InGaZnO$_{4}$ in a low-density amorphous state at 4.75 g/cm³, O atom (bonded to 1 In and 2 Ga; 3.33 Å from the defect) at interstitial H (charge +1; as a hydroxyl; nearest metals Ga at 2.3 Å, Ga at 2.6 Å, In at 2.7 Å, Ga at 2.9 Å and Ga at 3.1 Å)
functional: HSE06 on r2SCAN geometries
remark: such values missed their lab check; a learned potential made the glass; includes a lasting rearrangement of the glass
¹⁷O quadrupole coupling constant (C_Q): 6.04 MHz